Calculated properties

orthorhombic Fe4Ni (Fmmm, #69); r2SCAN; elastic constant (C44) 25.8 GPa; elastic constant (C55) 126 GPa; elastic constant (C66) 117 GPa
orthorhombic AlSbSe5Sr2 (Cmc21, #36); r2SCAN+rVV10; electron density of states mass 2.1 m_e; effective density of conduction states at 300 K 7.5e+19 per cm³; distance to the next conduction band 0.00 eV; hole mass 0.67 m_e; hole density of states mass 1.2 m_e; effective density of valence states at 300 K 3.1e+19 per cm³
monoclinic Bi2NpO8Pd (C2/m, #12); r2SCAN; nearest neighbours (Np–O) 1.84 Å; nearest neighbours (Pd–O) 1.99 Å; nearest neighbours (Bi–O) 2.24 Å
V5MnFe6 (Cmmm); r2SCAN; net magnetic moment 0.7 μB per atom
La5Ge2As (I4/mcm); r2SCAN; electrons per atom (filled shells, La 5d) 2.2; band centre from the Fermi level (filled shells, La 5d) -1.67 eV; electrons per atom (filled shells, La 4f) 0.1; band centre from the Fermi level (filled shells, La 4f) -1.39 eV; electrons per atom (filled shells, Ge 4s) 1.3; band centre from the Fermi level (filled shells, Ge 4s) -8.05 eV
cubic Cu6SnY12 (Im-3, #204); r2SCAN; nearest neighbours (Cu–Cu) 2.42 Å; nearest neighbours (Y–Cu) 2.72 Å; nearest neighbours (Y–Sn) 3.52 Å
orthorhombic Al2Pt8Zr (Immm, #71); r2SCAN; states at the Fermi level 0.52 per eV per atom
monoclinic O4RuSb (P2/c, #13); r2SCAN; largest spin moment within a sphere 0.63 μB
Sc5CuAu4 (P4/mmm); r2SCAN; states at the Fermi level per eV per atom of its element (Sc 3d) 0.74; states at the Fermi level per eV per atom of its element (Cu 3d) 0.11; states at the Fermi level per eV per atom of its element (Au 5d) 0.087
Fe5IrSi2 (P-4m2); r2SCAN; interband ε2 (3 eV) 13; interband ε2 (5 eV) 8.2
hexagonal ordered Mg0.5Zn1.5Ni (P6/mmm, #191); r2SCAN; reflectance (450 nm) 50 %; reflectance (550 nm) 52 %; reflectance (633 nm) 50 %; reflectance (650 nm) 51 %
triclinic CrO6V2 (P-1, #2); HSE06; sizes of the largest moments within atomic spheres (Cr) 2.41 μB; sizes of the largest moments within atomic spheres (V) 0.72 μB
tetragonal Ba2IrRuSi2 (P-4m2, #115); r2SCAN+rVV10; interband ε2 (3 eV) 8.6; interband ε2 (5 eV) 4.9
monoclinic La3Mg2O9Ta (P21/c, #14); r2SCAN; electrons per atom (filled shells, La 5d) 1.2; band centre from the valence band top (filled shells, La 5d) -2.44 eV; electrons per atom (filled shells, La 4f) 0.2; band centre from the valence band top (filled shells, La 4f) -1.48 eV; electrons per atom (filled shells, Ta 5d) 2.3; band centre from the valence band top (filled shells, Ta 5d) -3.81 eV
rhombohedral B12Cs2I12 (R-3, #148); HSE06; calculated band gap 2.7 eV
cubic Na3Sb (Fm-3m); r2SCAN+rVV10 shifted to the HSE06 gap; refractive index at long wavelengths 2.92; electronic permittivity 8.53; refractive index at 589 nm 3.79; onset of direct absorption at 1 per μm 1.20 eV; calculated onset above band gap 0.05 eV; onset of direct absorption at 10 per μm 2.17 eV
tetragonal Mg3NiPd2 (P4/mmm, #123); r2SCAN; net magnetic moment 0.0 μB per atom
orthorhombic Cu2NiO3 (Pmmn, #59); HSE06; calculated band gap 3.2 eV
trigonal Cu2F9K3Li (P-3m1, #164); r2SCAN; mean Bader charge (K) 0.89 e; mean Bader charge (Li) 0.92 e; mean Bader charge (Cu) 1.59 e; mean Bader charge (F) -0.75 e
orthorhombic Dy3InS6 (Pnnm, #58); r2SCAN; mean Bader basin volume (Dy) 15.5 Å³; mean Bader basin volume (In) 14.7 Å³; mean Bader basin volume (S) 25.2 Å³
hexagonal Al3FeZr2 (P63/mmc, #194); r2SCAN; log moment slope with log volume 0.86; hydrostatic bulk modulus 120 GPa
tetragonal Fe4HfNi15 (P4/mmm, #123); r2SCAN; electrons per atom (filled shells, Hf 5d) 3.3; band centre from the Fermi level (filled shells, Hf 5d) -3.45 eV; electrons per atom (filled shells, Fe 3d) 6.5; band centre from the Fermi level (filled shells, Fe 3d) -3.86 eV; electrons per atom (filled shells, Ni 3d) 8.8; band centre from the Fermi level (filled shells, Ni 3d) -2.42 eV
monoclinic Gd4O4Se4Zr (C2/m, #12); r2SCAN; volume 20 Å³ per atom
tetragonal Ga3Pd12Ta (P4/mmm, #123); r2SCAN; mean Bader basin volume (Ta) 12.6 Å³; mean Bader basin volume (Pd) 15.7 Å³; mean Bader basin volume (Ga) 12.2 Å³